First-principles data

Formula; Symmetry; System; Theory; Remark; Result
amorphous In-Zn oxide (In:Zn = 2:1); -; "O atom (bonded to 2 In and 2 Zn; 3.44 Å from the defect) at an O vacancy (charge +2; the missing O was bonded to 3 In; nearest metals In at 2.0 Å, In at 2.5 Å, In at 3.4 Å, In at 3.5 Å and In at 3.7 Å)"; LAK on r2SCAN geometries; "such values missed their lab check; a learned potential made the glass"; ¹⁷O QCC (C_Q) 3.75 MHz
ZrBr2 on Al-terminated D0₂₃-ZrAl3(110); -; -; optB88-vdW//rev-vdW-DF2; the same calculation in rev-vdW-DF2 missed its lab check; ΔEf (vs. Zr(s), HBr(g), H2(g)) -4.26 eV
Mo; Im-3m, No. 229; (100) cleavage with As replacing Mo atoms at the fracture plane, As areal density 2.52 nm⁻², i.e. 1 per 4 in-plane primitive cells, uncharged cell, interlayer spacing 1.58 Å at the cut; r2SCAN; r2SCAN probably overstates the clean faces' magnetism; "traction at a rigid opening displacement of 0.25 Å 28.5 GPa; traction at a rigid opening displacement of 0.45 Å 36.4 GPa; traction at a rigid opening displacement of 0.58 Å 37.6 GPa; traction at a rigid opening displacement of 0.65 Å 37.3 GPa; traction at a rigid opening displacement of 0.9 Å 34.1 GPa; traction at a rigid opening displacement of 1.4 Å 23.8 GPa"
Al; Fm-3m, No. 225; randomly distributed Cu_Al substitutional defects, concentration of 5.8 per 100 host sites; PBEsol; -; "typical nearest-neighbour Cu–Cu separation 3.64 Å; typical dNN(Cu→Al) 2.73 Å; typical nearest-neighbour Al–Al separation 2.78 Å"
ZrO2; P42/nmc, No. 137; tetragonal structure, uniaxial tension along [100], other stresses relaxed; r2SCAN; -; tensile stress (true) at 1% extension 2.31 GPa
InP; F-43m, No. 216; Ge_In at the P core of the 90° Shockley partial dislocation, Burgers vector 1/6⟨112⟩, line along ⟨110⟩, glide plane (111), core structure: glide set, with the double-period reconstruction, one defect per 16.7 Å of line; HSE06 on r2SCAN geometries; "not checked against measurements; includes the potential of a charged line, which depends on the cell"; (+1/-1) transition level above the bulk valence band maximum for the defect at the dislocation core 1.09 eV
ordinary Si-Si bond near the interface between SiO2 and Si(001) (model 3); -; 1.6 Å into the Si from interface 1, total charge 0, reaction: Si-Si + NH3 → Si-NH2 + H-Si; RPBE + transition-state theory with a kT/h prefactor; "one path at one site in one model; more than one step, with one saddle converged; not checked against measurements"; "log10 of the zero-point-energy-corrected forward reaction frequency in Hz (s⁻¹) at 125 °C -19.7; log10 of the zero-point-energy-corrected forward reaction frequency in Hz (s⁻¹) at 400 °C -6.1; decadic logarithm of the ZPVE-corrected rate constant of the reverse reaction in s⁻¹ at 125 °C -5.3; decadic logarithm of the ZPVE-corrected rate constant of the reverse reaction in s⁻¹ at 400 °C 2.4"
Si0.5Ge0.5(100) surface whose Si–Ge dimers bear OH at Si and H at Ge, zigzagging across the row; -; recoil ejection of Si(OH) from the surface, kick along the outward normal to the group Si(OH) as a whole, which has 2 Si-Ge and 1 Si-Si bonds to the surface and whose Si lies 2.13 Å below the highest atom, 1.22 nm² cell at 0 K; PBEsol on r2SCAN geometries; not checked against measurements; rigid separation energy of neutral Si(OH) from the surface (no atoms relaxed) 5.89 eV